Computed values

When an extra Ru atom in amorphous MgAl2O4 (charge +4, Fermi level at mid-gap, mean over cells' lowest sites) is calculated with DD-PBE0 on r2SCAN geometries (remark: not checked against measurements; a learned potential made the glass), the dissolution energy with respect to a free Ru atom is 0.00 eV.
We ran r²SCAN on O trapped at a vacancy of C in V2AlC [P63/mmc] (O next to 6 V, including the vacancy's formation, O taken from O2 gas, removed C referred to the pure element) (remark: not checked against measurements) and found that its energy of solution ΔE_sol (ZPE not included) is -1.95 eV and its ZPE-corrected solution energy is -1.92 eV.
We ran PBEsol on rescaled r2SCAN geometries on N trapped at a vacancy of Ir in IrO2 [P42/mnm] (N next to 1 O, host O displaced off the lattice sites, including the vacancy's formation, N taken from N2 gas, removed Ir referred to the pure element) (remark: not checked against measurements) and found that its energy of solution ΔE_sol (ZPE not included) is 4.04 eV and its solution energy including r2SCAN zero-point energy is 4.12 eV.
We ran r2SCAN+rVV10 on r2SCAN geometries on an extra Rh atom in densified amorphous SiO₂ (charge +2, Fermi level at mid-gap, mean over cells' lowest sites) (remark: not checked against measurements; the glass is a bond-switching model) and found that its solution energy relative to bulk Rh is 5.35 eV and its dissolution energy with respect to a free Rh atom is -0.44 eV.